Q: What does SevenNet-l3i5 (machine-learned potential) give for the (001) face of cassiterite (tin(IV) oxide) (4.8 Å thick film)?
A: The γ$_{surf}$ is 1.9 J/m².

Task: estimate the PBEsol result for the (110) face of Ti$_2$CN (P4/mmm) (8.5 Å thick film).
Answer: work function 3.6 eV

Q: What does SCAN give for a sheet of HfSn3S6Se2 (remark: doubtful: it includes the strain energy of another functional's geometry)?
A: The enthalpy of mixing from the two-dimensional end members Sn$_2$S$_3$Se and Hf$_2$S$_3$Se of the same structure type is 43.03 meV/atom.

Q: What does RPBE give for Al-site Ge (GeAl) in A15 Mo$_3$Al (1-in-8 replacement) (remark: doubtful: it includes the strain energy of another functional's geometry)?
A: The substitutional energy is 0.3 eV.

Q: What does MS2 give for a sheet of NbS$_2$I$_2$?
A: The VBM depth below vacuum is 5.7 eV.

Q: What does PBE+D3 give for an isolated sheet of AgSiF6 (#2) (number of layers: 2)?
A: The work function is 8.6 eV.

Task: estimate the SevenNet-l3i5 (machine-learned potential) result for ordered Si$_{0.5}$Ge$_{0.5}$ (Pmm2).
Answer: average volume per atom 22 Å^3/atom

Q: What does PBEsol give for the (100) face of Hf$_3$Ge$_2$ (P4/mbm) (7.1 Å thick film)?
A: The γ$_{surf}$ is 2.4 J/m².

Task: estimate the PBE+D3 result for the (0001) face of gallium monophosphide (R$\bar{3}$m) (6.4 Å thick film).
Answer: electron affinity 3.2 eV
Experimentally, GaP (F-43m) has an electron affinity of 3.7 eV.

Q: What does SevenNet-0 (machine-learned potential) give for MgZnSi2O6 (I222)?
A: The B$_0$ is 117 GPa.

Task: estimate the AM05 result for WMo2C3 (P-6m2) (remark: doubtful: it includes the strain energy of another functional's geometry).
Answer: formation enthalpy -0.2 eV per atom

Q: What does HSE06@PBE give for a (11-20) film of MgCdS2 (about 8 Å thick ({110} on the underlying cubic axes))?
A: The calculated smallest direct gap is 3.396 eV.

Q: What does PET-MAD-S 1.6+D3(BJ) (machine-learned potential) give for a neutral F interstitial defect (F$_\text{i}$) in ordered WS$_{0.5}$Se$_{1.5}$ (P$\bar{6}$m2) (36-atom cell, μ$_i$ = μ$_i$(pure element))?
A: The E$_{form}$ is 0.4 eV.

Task: estimate the PBE result for Si-site B (BSi) (site 1 of 2) in HfSnSi$_2$O$_8$ (I$\bar{4}$m2) (1-in-6 replacement).
Answer: total magnetic moment per cell 0.999 μB and largest local magnetic moment (spin contribution) 0.185 μB

Q: What does r2SCANh give for SrCaBa$_2$Zr$_4$O$_{12}$ (I4/mmm) (remark: doubtful: it includes the strain energy of another functional's geometry)?
A: The energy of mixing ΔE$_{mix}$ (reference states: SrBaZr$_2$O$_6$ and CaBaZr$_2$O$_6$, both in space group P4/mmm) is 0.365 meV/atom.

Task: estimate the LDA result for a sheet of PtPBr (P3m1) (thickness 1 layer) (remark: doubtful).
Answer: VBM depth below vacuum 5.8 eV

Q: What does PBE give for the (010) surface of MnP-type PdGe (Pnma) (7.1 Å film)?
A: The γ$_{surf}$ is 1.1 J/m².

Task: estimate the PBEsol result for the (11$\bar{2}$0) face of WC-type tantalum(III) nitride (8.8 Å thick film).
Answer: work function 4.5 eV
When TaN (phase not stated) is measured, the work function is 4.3 eV (film, approximate, gate metal).

Task: estimate the MACE-MPA-0+D3(BJ) (machine-learned potential) result for ordered WSe$_{1.5}$Te$_{0.5}$ (C2/m).
Answer: softest optical mode frequency at q = 0 (negative if unstable) 19.11 cm⁻¹

Task: estimate the HSE06@PBE result for the (010) face of InGaAlP$_3$ (Imm2) (6.0 Å thick film).
Answer: VBM depth below vacuum 5.8 eV

Q: What does r2SCAN give for the (110) face of Hf$_2$Ni$_3$Si$_4$ (Cmce) (9.6 Å thick film)?
A: The work function is 4.5 eV.

Q: What does PBEsol give for ilmenite cadmium metastannate?
A: The average volume per atom is 13 Å^3/atom.

Q: What does LAK give for Ca$_2$Ir$_3$O$_8$ (R$\bar{3}$m) (remark: doubtful: it includes the strain energy of another functional's geometry)?
A: The formation enthalpy is -1.7 eV per atom.

Task: estimate the PBEsol result for a sheet of Bi$_4$Sb$_2$Te$_9$.
Answer: electron effective mass 0.09 m₀